First-principles data

| Compound | Case | Method | Result |
|---|---|---|---|
| corundum (Al2O3) | calcium-hydrogen pair (Ca_{Al}–H_{i}), q = +2, S = 1, approximate C1 symmetry | r²SCAN on HSE06 geometries | net spin on all the Al atoms -0.03 electrons; net spin on all the Ca atoms 0.03 electrons; net spin on all the H atoms 0.00 electrons; net spin on all the O atoms 2.00 electrons |
| wurtzite AlN | calcium-scandium pair (CaAl–ScAl), spin-1/2 center with charge 0 and roughly C1 symmetry | HSE06 | net spin on all the Al atoms -0.01 electrons; net spin on all the Ca atoms 0.05 electrons; net spin on all the N atoms 0.96 electrons; net spin on all the Sc atoms 0.00 electrons |